{"formula": "alpha-quartz SiO2", "sg": "P3221", "case": "Ge on Si's site next to P on Si's site, charge 0, spin 1/2, about C1 symmetry, nucleus: Ge with 4 O at 1.78 to 2.12 Å, part of the defect and with the most spin", "xc": "HSE06 hybrid DFT", "remark": "this charge is never the stable one", "⁷³Ge quadrupolar coupling constant [MHz]": 39.3, "asymmetry parameter η": 0.21, "site spin magnetisation (Voronoi-cell integration) [electrons]": 0.495, "spin-up minus spin-down s occupation in the atom's PAW sphere [electrons]": 0.240, "site-projected net spin of p character (PAW sphere) [electrons]": 0.129, "d-projected spin magnetization within the atom's PAW sphere [electrons]": 0.006}
{"formula": "a-InGaZnO4 (low density, 5.53 g/cc)", "case": "Ga atom (bonded to 4 O at 1.80 to 1.86 Å), defect-free, quenched sample 1", "xc": "r2SCAN with semicore states", "remark": "such values missed their lab check; a learned potential made the glass", "nuclear quadrupole coupling constant C_Q of ⁷¹Ga [MHz]": -18.3}